| compound | system | functional | remark | Ga 2p3/2 CLS relative to the substrate component [eV] |
|---|---|---|---|---|
| bare amorphous InGaZnO4 | surface Ga atom (bonded to 4 O, and to F of the adsorbate; 0.9 Å below the adsorbate-free surface's top heavy atom) beside reacted XeF2 (split into Xe (on Zn) and 2 × F (on Ga)), coverage 0.86 per nm² | PBEsol ΔSCF on r²SCAN+rVV10 geometries | its lab check passed, but had no case like this; one small patch, and a learned potential made the glass; other products may be lower | 0.74 |